gaseous ReBr3⁻ (sextet, anion of: rhenium tribromide) was studied in B2GP-PLYP-D3(BJ)//ωB97X-D3(BJ), where its electronic energy of the quartet relative to the sextet equals 0.18 eV.
Within HSE06+D3(BJ)//r2SCAN+rVV10, monolayer MoS2 (remark: a thin slab's edges, which may be those of its other face) is found to have a valence band maximum relative to the vacuum level of -6.38 eV and a conduction band minimum relative to the vacuum level of -4.23 eV.